Crystal, Case, Method, Remark, Reaction energy with each species adsorbed separately [eV]
reaction Co(acac)2* + H* → Co(acac)* + Hacac* on Co/Si-terminated CoSi(100), "Hacac: acetylacetone (enol), acac: acetylacetonate", RPBE//rev-vdW-DF2, this method puts whole depositions too far uphill, -0.26